Computed values

tetragonal calcium pernitride(110) (space group I4/mmm), terminated by CaN2 over CaN2; r²SCAN; isotropic surface stress f (tensile positive) 1.1 N/m
triclinic DyCuW2O8(001) (space group P-1), terminated by half a plane of Cu over O; r²SCAN (remark: 4f levels left out); isotropic surface stress f (tensile positive) -0.2 N/m
orthorhombic YbSb2S4(101) (space group Pnma), terminated by S over Sb; r²SCAN; isotropic surface stress f (tensile positive) 0.0 N/m
tetragonal KNaNdNbO5(101) (space group P4/nmm), terminated by Na over 2 O; r²SCAN; isotropic surface stress f (tensile positive) 0.1 N/m
cubic Fe5Si3(211) (space group Im-3m), terminated by half a plane of Fe2Si2 over Fe3Si; r²SCAN; isotropic surface stress f (tensile positive) 1.0 N/m
orthorhombic MnRhSi(101) (space group Pnma), terminated by MnSi over Mn; r²SCAN; isotropic surface stress f (tensile positive) 0.8 N/m
orthorhombic NpPt(110) (space group Cmcm), terminated by Pt over Np; r²SCAN; isotropic surface stress f (tensile positive) 0.9 N/m
LiTbSe2 (space group R-3m), (10-17) surface, ending in half a plane of Li over Se; r²SCAN (remark: 4f levels left out); isotropic surface stress f (tensile positive) 0.3 N/m
orthorhombic RbEr2Cu3S5(130) (space group Cmcm), terminated by Cu over Rb; r²SCAN (remark: 4f levels left out); isotropic surface stress f (tensile positive) 0.4 N/m
ScNiGa2 (space group Cmcm), (001) surface, ending in Ga over ScNi; r²SCAN; isotropic surface stress f (tensile positive) 1.9 N/m
Gd8Sn3O8 (space group C2/m), (20-5) surface, ending in 2 O over O; r²SCAN; isotropic surface stress f (tensile positive) 1.3 N/m
hexagonal ScAgGe(10-10) (space group P-62m), terminated by half a plane of ScAgGe over Ag; r²SCAN; isotropic surface stress f (tensile positive) 0.9 N/m
trigonal Te (space group P3121), (10-11) surface, ending in Te over Te and Te; r²SCAN+rVV10; isotropic surface stress f (tensile positive) 0.0 N/m
CaCo2Si2 (space group I4/mmm), (101) surface, ending in Si over Co; r²SCAN; isotropic surface stress f (tensile positive) -0.6 N/m
BaPtAs (space group P213), (100) surface, ending in As over Ba; r²SCAN+rVV10; isotropic surface stress f (tensile positive) 1.1 N/m
orthorhombic BaTeSe3(001) (space group Pnma), terminated by Se over Ba; r²SCAN+rVV10; isotropic surface stress f (tensile positive) 0.1 N/m